Crystal, Space group, Theory, Formation energy [eV/atom]
Ti₂O₃(SO₄), C2/c, r2SCAN+rVV10, -2.58